Computed values

- Li2TeCl6 (P-31m, No. 162), neutral chlorine vacancy, simulation box of 27 atoms: MGGAC calculated gap between filled and empty levels 1.222 eV
- BaCa2MgSnSiO8 (P3, No. 143): HSE06 mean electron mass 0.49 m_e
- In3Ga2As4Sb (11-20) (R3m, No. 160), 6.4 Å thick layer: r2SCAN+rVV10 calculated smallest direct gap 0.771 eV
- Si4CGe3 (P-4m2), As substituting for Ge (site 1 of 2), 1 in 12: HSE06 (remark: doubtful: it includes the strain energy of another functional's geometry) substitution energy 0.07 eV